In experiments on AlMn (τ, P4/mmm), the ordered moment is 1.94 μB (for Mn). According to v2-sregTM, AlMn [Pm3̄m] has an electronic density of states near the Fermi level (within about 0.2 eV) of 0.795 states/eV per atom, a Fermi-surface average of v_F of 3.710 10⁵ m/s, a spin polarization near the Fermi level of -5.86 % and a largest atomic spin magnetic moment of 2.752 μB.

According to BEEF-vdW, NiSi [Pmmn] (+1.5% shear strain between [010] and [100]) has an electronic density of states near the Fermi level (within about 0.2 eV) of 0.297 states/eV per atom, a Fermi-surface average of v_F of 5.737 10⁵ m/s, a ΔE vs. the undeformed cell of 0.979 meV atom⁻¹ and a stress in shear of 1.787 GPa.

According to HSE12s, Nb5Cr [Cmmm] (-3.6% biaxial strain in the (010) plane) has an electronic density of states near the Fermi level (within about 0.2 eV) of 0.870 states/eV per atom, a ΔE vs. the undeformed cell of 16.85 meV atom⁻¹ and a half-trace of the in-plane stress tensor (compression negative) of -3.334 GPa.

At the HISS level, In₂PTi₆ [P6̄2m] shows an electronic density of states near the Fermi level (within about 0.2 eV) of 0.377 states/eV per atom.

According to r2SCAN+rVV10, ZrPdNiGa [F-43m] has an electronic density of states near the Fermi level (within about 0.2 eV) of 0.690 states/eV per atom and a Fermi-surface average of v_F of 3.701 10⁵ m/s.

According to DFT (LDA), PtS₂Se₂Sn [P3̄m1] (+2% isotropic strain within the (0001) plane) has an electronic density of states near the Fermi level (within about 0.2 eV) of 0.148 states/eV per atom.

At the WC level, cubic BaNbO₃ (15 GPa) shows an electronic density of states near the Fermi level (within about 0.2 eV) of 0.218 states/eV per atom.

At the DFT-HSE06 level, AsC₂GaMo₄ [P6̄m2] shows an electronic density of states near the Fermi level (within about 0.2 eV) of 0.492 states/eV per atom.

At the DFT-PBEsol level, Cr₂MnTa [F4̄3m] shows an electronic density of states near the Fermi level (within about 0.2 eV) of 0.675 states/eV per atom and a Fermi-surface average of v_F of 2.419 10⁵ m/s.

At the optB88-vdW level, MoRh [P2/m] shows an electronic density of states near the Fermi level (within about 0.2 eV) of 0.754 states/eV per atom.

At the DFT-PBEsol level, hexagonal GePd₂ shows an electronic density of states near the Fermi level (within about 0.2 eV) of 0.242 states/eV per atom.

At the DFT-r2SCAN level, Mg6In2C [P4/mmm] (remark: doubtful: the average over energy may be far from the value at the Fermi level itself, and can even change the other way) shows an electronic density of states near the Fermi level (within about 0.2 eV) of 0.335 states/eV per atom.